Formula, Symmetry, System, Functional, B_0 [GPa]
Al₂Ru₃Nb, "P3̄m1, no. 164", -, GGA-PBEsol, 238
AlAgTi₂, "P3m1, no. 156", -, GGA-PBEsol, 117
kotulskite (palladium monotelluride), "P6₃/mmc, no. 194", -, GGA-PBEsol, 116
Al₃GaN₄, "I4̄2m, no. 121", -3% (100) biaxial strain, GGA-PBEsol, 222